DFT results

tetragonal Zn2CuMgSe4 in I-42m, #121 by PBEsol => elastic stiffness coefficient c33 77.19 GPa, elastic stiffness coefficient c44 23.00 GPa, ν (Hill average) 0.392, v_L (polycrystal) 4.061 km/s, polycrystalline transverse sound velocity 1.710 km/s, Debye temperature derived from elastic moduli 203.6 K